DFT results

Compound; Space group; System; Theory; Remark; Result
SrGaP; No. 62; -; r2SCAN; -; "lattice constant a 7.270 Å; lattice constant b 4.601 Å; lattice constant c 8.728 Å; density 4.284 g/cm³; mean distance to the nearest neighbour 2.640 Å; shortest distance between two atoms 2.454 Å"
ScNiAlN(101) surface; No. 129; 9.4 Å thick film; PBEsol+DMFT; -; "largest lasting moment of a d shell in the paramagnet 0.184 μB; largest instantaneous moment of a d shell 0.969 μB; mass enhancement of the quasiparticles 1.205"
Ba3FeO4; No. 167; Ga-on-Fe substitution (GaFe), 1 out of 4; r2SCAN+rVV10; doubtful; net spin moment of the cell 13 μB
GaAl7P4As4; No. 1; -; r2SCAN; -; "lattice constant a 3.944 Å; lattice constant b 8.807 Å; lattice constant c 10.43 Å"
RuAl2; Fddd; Ag substituting for Al, 1 in 16; HSE06; doubtful: it includes the strain energy of another functional's geometry; substitution energy 3.20 eV
V3Ga2(100) surface; No. 127; 9.8 Å thick film; HSE06; -; density of states within about 0.2 eV of the Fermi level 0.509 states/eV per atom
Ag2ClBr; I-42d; S substituting for Cl, 1 in 8; r2SCAN; doubtful; "net spin moment of the cell 1.002 μB; largest spin moment on one atom 0.250 μB"
Cs3HSe2O8 phase III; -; -; r2SCAN0; -; "theoretical widest gap near the Fermi level 7.451 eV; theoretical gap between filled and empty levels 7.451 eV"
rubidium aluminate (RbAlO2); No. 122; (110) surface plane, 7.9 Å thick film; HSE12s; -; theoretical smallest direct gap 4.513 eV
LaYAl2; No. 123; Ga-on-Al substitution (GaAl), 1 out of 16; N12; -; density of states within about 0.4 eV of the Fermi level 0.587 states/eV per atom
Al2Te2BrI; P1; -; r2SCAN+D3(BJ); -; theoretical band gap 2.23 eV
Ba2SH2(10-11) surface; No. 164; 10.2 Å thick film; HSE06; -; theoretical band gap 3.01 eV
In4Ga4Te7I; No. 8; closely spaced impurity pair; PBEsol; -; shortest distance between the two I atoms 3.937 Å
FeRh2Co; No. 119; neutral missing Co atom (VCo), 32-atom supercell, elemental reference states; optPBE-vdW; doubtful: it includes the strain energy of another functional's geometry; formation energy 1.26 eV
TiCoNi4Al4; No. 1; neutral antisite Ti on the Al sublattice (TiAl) (next to 2 Co and 6 Ni), 30-atom supercell, elemental reference states; r2SCAN; -; formation energy 0.35 eV
ordered WS0.25Te1.75; No. 1; -; optB88-vdW; -; "theoretical widest gap near the Fermi level 0.489 eV; theoretical gap between filled and empty levels 0.489 eV"
LiTiSi2O6; C2/c; -; HSEsol; -; magnetic moment 0.10 μB/atom
MgAg5Ga6; No. 12; -; r2SCAN+D3(BJ)-ATM; -; theoretical band gap 0.00 eV
potassium tribromide (KBr3); No. 166; Te-on-Br substitution (TeBr) (2-fold site), 1 out of 24; HSE06; doubtful: the run may have ended in a false, metastable or unconverged electronic or spin state; "theoretical widest gap near the Fermi level 1.283 eV; theoretical gap between filled and empty levels 0.000 eV"
Cd3HgS3Se; No. 8; Ga-on-Hg substitution (GaHg), 1 out of 4; LDA; doubtful: it includes the strain energy of another functional's geometry; substitution energy -0.23 eV
Y3Zn2Al3(010) surface; No. 63; 10.5 Å thick film; PBEsol; -; density of states within about 0.2 eV of the Fermi level 0.578 states/eV per atom
ordered Ga0.5Al0.5Bi; No. 160; Te-on-Bi substitution (TeBi) (next to 3 Al and 1 Ga), 1 out of 14; LDA; doubtful: it includes the strain energy of another functional's geometry; substitution energy -0.35 eV
Tc2P3; -; (100) thin film, ~10 Å thick; HSE06; -; work function 5.14 eV
Lu2Ni2In; P4/mbm; (100) surface, 10.8 Å film; r2SCAN; -; surface energy 1.52 J/m2